DFT results

Q: What does r²SCAN give for W3Ge2 (C2/m)?
A: The formation energy is 0.1 eV/atom.

Q: What does r²SCAN give for AlMn₃Si₂ (P4mm, no. 99)?
A: The formation energy is -0.2 eV/atom.

Q: What does r2SCAN+rVV10 give for MgAuInSe2 (P21/m)?
A: The formation energy is -0.8 eV/atom.

Task: estimate the r²SCAN result for TlAgZn2O4 (R-3m).
Answer: formation energy -1.1 eV/atom

Task: estimate the r2SCAN+rVV10 result for Si2O3I2 (P321).
Answer: formation energy -2.0 eV/atom

Q: What does r²SCAN give for Ga₃KMn (Pm3̄m, no. 221)?
A: The formation energy is -0.1 eV/atom.

Task: estimate the r²SCAN result for Fe₂Mn₅S₈ (P2, no. 3).
Answer: formation energy -0.9 eV/atom

Q: What does r2SCAN+rVV10 give for Zn3O2Se (Pca21)?
A: The formation energy is -1.3 eV/atom.

Q: What does r2SCAN+U+rVV10 give for N₂O₇V (P2₁/c, no. 14)?
A: The formation energy is -1.0 eV/atom.

Task: estimate the r2SCAN+U result for GeLi₈Mn₃O₉ (Cm, no. 8).
Answer: formation energy -2.0 eV/atom

Task: estimate the r2SCAN+rVV10 result for Ta7BiP (Pmmn).
Answer: formation energy -0.2 eV/atom

Q: What does r²SCAN give for CuMn₃ (Pm3̄m, no. 221)?
A: The formation energy is 0.0 eV/atom.

Task: estimate the r2SCAN+rVV10 result for P₂PtTi₃ (Pmc2₁, no. 26).
Answer: formation energy -1.1 eV/atom

Task: estimate the r2SCAN+U result for CaCuO₂ (C2/m, no. 12).
Answer: formation energy -2.0 eV/atom

Q: What does r²SCAN give for Y2(CN2)3 (R-3c)?
A: The formation energy is -0.9 eV/atom.

Task: estimate the r2SCAN+U result for F₄FeLi₂ (I4/m, no. 87).
Answer: formation energy -2.8 eV/atom